Calculated properties

Calculations on intermetallic TiCo (Pm3̄m) (at 4 GPa) with RPBE yield a calculated electronic band gap of 0.00 eV. Measurements on TiCo (Pm-3m) at ambient pressure find a band gap of 0 eV (a metal, no gap).